## α-quartz SiO$_2$(0001) with 9.7 OH per nm², all in geminal Si(OH)2 pairs, etch step (*O)2SiF(OH) + H2O(g) → (*O)SiF(OH)2 + *OH (H2O breaking the Si-O back bond), simulation cell with a 1.44 nm² cross-section parallel to the surface
r²SCAN+rVV10 results
product-state length of the new Si-O bond: 1.63 angstrom
product-state length of the new O-H bond: 0.97 angstrom